Q: What does PBEsol ΔSCF on r²SCAN geometries give for Al on Zn's site in InGaZnO4 (P2/m) (Ga and Zn ordered in rows, charge +1, atom: O with 1 Al at 1.83 Å and 2 Ga at 1.96 to 1.97 Å, 1.8 Å from the defect) (remark: such values missed their lab check)?
A: The O 1s binding energy shift with respect to the corresponding site in the pristine bulk is 0.70 eV and the O 1s BE shift referenced to the mean over O sites in the pristine host is 0.96 eV.

Q: What does HSE06 ΔSCF on r²SCAN+rVV10 geometries give for an O atom (in C9H24HfN3O3; bonded to 2 O) of the adsorbed product of the step O-Hf(NEtMe)3* + O3 → O-Hf(NEtMe)2(NMeCHMe-OOOH)* (earlier: Hf(NEtMe)4 binds at O-H and loses NEtMe as HNEtMe) on silanol-terminated SiO2 (α-cristobalite, (101) face) with 4.9 single ≡Si–OH sites per nm² (coverage = 0.61/nm2) (remark: not checked against measurements; the product may have lower forms; less sure, as electrons probably drifted into a level that the hole pulls down)?
A: The core-level O 1s binding-energy shift (relative to O bonded to 2 O in gaseous O3) is -7.13 eV.